{"compound": "AgBiSTe", "space_group": "P4/nmm", "system": "(100) surface, 11.7 Å film", "method": "r²SCAN+SOC", "electronic DOS in a window of about ±0.2 eV centered on the Fermi energy [states/eV per atom]": 0.078}
{"compound": "MoRhCo2", "space_group": "P3m1", "method": "SevenNet-l3i5 (machine-learned potential)", "frequency of the lowest Γ-point optical mode (negative values denote imaginary frequencies) [cm⁻¹]": 72.55}
{"compound": "InBiTe(010)", "space_group": "Pnma", "system": "film thickness 4.4 Å", "method": "r²SCAN", "workfunction [eV]": 5.03}
{"compound": "Mg2YNi", "system": "thin film exposing the (001) face, ~12 Å thick, indexed on the ordered crystal's axes, outermost Mg replaced by Cd", "method": "r²SCAN", "workfunction [eV]": 3.77}
{"compound": "BaMgAgGa", "space_group": "R3m", "system": "neutral Xe interstitial, 32-atom cell", "method": "GGA-PBEsol", "electronic DOS in a window of about ±0.4 eV centered on the Fermi energy [states/eV per atom]": 0.590}
{"compound": "Nb2FePd", "space_group": "P4/mmm", "method": "MACE-MPA-0 (machine-learned potential)", "Hill shear modulus [GPa]": 44.51, "Young's modulus (Voigt–Reuss–Hill average) [GPa]": 123.2, "second-order elastic constant C11 [GPa]": 223.5, "second-order elastic constant C12 [GPa]": 151.6, "second-order elastic constant C13 [GPa]": 139.9, "second-order elastic constant C33 [GPa]": 277.6}
{"compound": "Ga3PAsSb", "space_group": "P-4m2", "system": "substitutional bismuth impurity at the arsenic site, 1 in every 4 substituted", "method": "GGA-PBEsol", "calculated HOMO-LUMO gap [eV]": 0.065}
{"compound": "HfRhPtZn", "space_group": "I-4m2", "method": "GGA-PBEsol", "electronic DOS in a window of about ±0.4 eV centered on the Fermi energy [states/eV per atom]": 0.296}
{"compound": "ScNi2B", "space_group": "P3212", "system": "substitutional iron impurity at the nickel site, 1 in every 18 substituted", "method": "GGA-PBEsol", "substitution energy [eV]": 0.66}
{"compound": "Ag2MnSnS4", "space_group": "I-42m", "system": "Al substituting for Sn, 1 in 4", "method": "PBEsol+DMFT", "maximum PM-phase persistent d-shell moment [μ_B]": 4.399, "maximum short-time (τ = 0) d-shell moment [μ_B]": 4.457}
{"compound": "EuOF", "space_group": "R-3m", "system": "(0001) surface, 12.8 Å film", "method": "BEEF-vdW", "workfunction [eV]": 5.81}
{"compound": "CaH2O2", "space_group": "P21/c", "system": "neutral oxygen vacancy (4-fold site), cell size N_atoms = 40", "method": "HSE", "avg. 1NN radial relaxation around the defect (+ outward, − inward) [angstrom]": -1.164, "displacement d_max of the most displaced host atom [angstrom]": 1.165}
{"compound": "PdSn5", "space_group": "Fmmm", "method": "LDA (VWN)", "electronic DOS in a window of about ±0.4 eV centered on the Fermi energy [states/eV per atom]": 0.443}
{"compound": "RbNaHgF6", "space_group": "P312", "system": "neutral rubidium interstitial, cell size N_atoms = 27", "method": "GGA-PBEsol", "remark": "doubtful: the average over energy may be far from the value at the Fermi level itself, and can even change the other way", "electronic DOS in a window of about ±0.4 eV centered on the Fermi energy [states/eV per atom]": 0.591}
{"compound": "Mg5Pd4Ni(101)", "space_group": "P4/mmm", "system": "film thickness 11.8 Å", "method": "HISS", "remark": "doubtful: it includes the strain energy of another functional's geometry", "surface energy [J/m²]": 1.48}
{"compound": "Ba2Sr7", "space_group": "P-31m", "system": "neutral barium-on-strontium antisite defect (next to 6 Ba and 6 Sr), cell size N_atoms = 27", "method": "PBEsol+D3", "calculated HOMO-LUMO gap [eV]": 0.000}
{"compound": "Y2Co2Ga", "space_group": "P4/mbm", "system": "neutral gallium vacancy, cell size N_atoms = 30", "method": "GGA-PBEsol", "remark": "doubtful: it relaxed to a cell whose proportions differ from the given one's by over 8%", "electronic DOS in a window of about ±0.4 eV centered on the Fermi energy [states/eV per atom]": 0.940, "spin polarization ratio near the Fermi energy [%]": -8.26, "net spin magnetization integrated over the cell [μ_B]": 3.193, "largest on-site spin moment [μ_B]": 0.397}
{"compound": "Fe3Pt", "system": "(100) film, about 7 Å thick, with Mo for the outermost Fe", "method": "r²SCAN", "remark": "doubtful", "calculated band gap [eV]": 0.00}
{"compound": "TaPt", "space_group": "Pmma", "method": "HSE", "cell volume per atom [Å³/atom]": 16.1}
{"compound": "Mg3Y3PtCuZn", "space_group": "P3", "system": "neutral magnesium interstitial, cell size N_atoms = 27", "method": "r²SCAN+SOC", "electronic DOS in a window of about ±0.4 eV centered on the Fermi energy [states/eV per atom]": 0.622}
{"compound": "V11Cr(010)", "space_group": "Cmmm", "system": "film thickness 6.3 Å", "method": "HSEsol", "workfunction [eV]": 5.09}
{"compound": "Sc2O(100)", "space_group": "I41/amd", "system": "film thickness 10.9 Å", "method": "r²SCAN", "mean NN distance [angstrom]": 2.176, "film thickness t from the outermost nuclear positions [angstrom]": 8.742, "shortest interatomic contact [angstrom]": 2.151}
{"compound": "MnAuAg", "space_group": "I4mm", "method": "GGA-PBEsol", "second-order elastic constant C33 [GPa]": 182.1, "second-order elastic constant C44 [GPa]": 70.34, "largest on-site spin moment [μ_B]": 3.906}
{"compound": "CaSb2O4", "space_group": "C2/m", "system": "neutral hydrogen in an interstitial position, cell size N_atoms = 28", "method": "r²SCAN", "largest on-site spin moment [μ_B]": 0.093}